First-principles data

crystal, space group, system, method, remark, E_surf [J/m2]
MgAg3, I4/mmm, "(100) surface, 4.1 Å film", GGA-PBE, doubtful: it includes the strain energy of another functional's geometry, 1.03
zinc-blende AlP(110), No. 216, 5.8 Å thick film, r²SCAN, doubtful: it includes the strain energy of another functional's geometry, 1.11
AuCuSb2, P-3m1, "(10-10) surface, 7.4 Å film", PET-OMat-S (machine-learned potential), -, 0.31
α-MnTe, P63/mmc, "(10-10) surface, 3.7 Å film", DFT-LDA, not the ground state; doubtful: it includes the strain energy of another functional's geometry, 0.79